Task: estimate the DFT (r2SCAN) result for Bi_{As} in GaAs (charge state q = 0).
Answer: off-centre shift of bismuth relative to the lattice site 0.00 Å